DFT results

| compound | space group | system | method | result | measured |
|---|---|---|---|---|---|
| Sc2MoN4 | Fd-3m | - | HSE06 hybrid DFT | calculated band gap 1.65 eV | - |
| Li2BaZnAs2 | P21/c | - | the Wannier-Mott model (on r²SCAN's masses and permittivity) | radius of the exciton by the Wannier-Mott model 30.5 Å; binding energy of the exciton by the Wannier-Mott model 0.024 eV | - |
| Li4CeSi2 | R-3m | temperature: 300 | r2SCAN meta-GGA | Seebeck coefficient without doping at 300 K on which both models of scattering agree 357 μV/K | - |
| BaEuSiO4 | Pnma | - | r2SCAN meta-GGA | net magnetic moment 1.00 μB/atom | - |
| Zr3Se4 | Cmmm | - | r²SCAN, for the best-conducting or the mean polarisation | energy of the lowest plasmon for the best-conducting or the mean polarisation 19.40 eV | - |
| GaAlCl6 | P312 | - | DD-RSH-CAM with spin-orbit coupling | calculated excess of the least direct gap over the band gap by DD-RSH-CAM 0.04 eV | - |
| B3PS2 | R3m | - | a calculation of effective masses (r²SCAN on HSE06's structure, without spin-orbit coupling) | mean hole mass in r2SCAN 0.85 mₑ; density-of-states mass of the electrons 4.64 mₑ; electron mass in the lightest direction 0.29 mₑ; electrons' distance to the next band at their edge 0.89 eV; density-of-states mass of the holes 1.70 mₑ; hole mass in the lightest direction 0.43 mₑ | - |
| ThCu2Si2 | I4/mmm | - | r²SCAN, from the optical spectrum | plasma energy of the free electrons 3.72 eV | - |
| Li2CN2 | P63/mmc | - | r²SCAN, of the electrons alone, at long wavelengths | refractive index 1.674; birefringence 0.442 | - |
| MnVN2 | P4/mmm | - | r2SCAN meta-GGA | largest atomic moment 3.26 μB; magnetisation 0.00 T; size of the spin polarisation at Fermi level 0.0 %; lead of parallel spins over the best other order -108 meV per magnetic atom | - |
| BaIn2Te4 | Cccm | temperature: 300, grain: 50 | Boltzmann equation in r²SCAN | mean lattice thermal conductivity at 300 K by the Boltzmann equation in r2SCAN 1.25 W/(m K); lattice thermal conductivity in r2SCAN at 300 K in grains of 50 nm 0.80 W/(m K) | - |
| W7ReAlSi3 | C2 | - | r2SCAN meta-GGA | net magnetic moment 0.00 μB/atom | - |
| CsCdAsO4 | Cc | - | r2SCAN meta-GGA | static dielectric constant 7.2 | - |
| KBi | P212121 | temperature: 300 | Boltzmann equation in r²SCAN+rVV10 | mean lattice thermal conductivity at 300 K by the Boltzmann equation in r2SCAN 0.34 W/(m K); lattice thermal conductivity in its worst direction at 300 K by the Boltzmann equation in r2SCAN 0.20 W/(m K); ratio of the best direction's lattice thermal conductivity to the worst's at 300 K by the Boltzmann equation in r2SCAN 2.61 | - |
| GeP2Br2 | P21 | - | r²SCAN+rVV10 | formation energy -0.31 eV/atom | - |
| tetragonal Pt2Si | - | - | DFT (PBEsol) | density 15.14 g/cm³; states at Fermi level 0.25 per eV per atom | density = 16.268 g/cm³ (X-ray) |